First-principles data

At the the Bethe-Salpeter equation (on r2SCAN's bands, from G0W0's gap) level, magnesium aluminate spinel [Fd-3m, No. 227] (gap: G0W0) shows a calculated energy of the lowest optically active exciton (with E_g from G0W0) of 8.15 eV. According to the Bethe-Salpeter equation (on r2SCAN's bands, from G0W0's gap), monoclinic Si4B2As4O17 [Cm, No. 8] (gap: G0W0) has a calculated energy of the lowest optically active exciton (with E_g from G0W0) of 5.32 eV.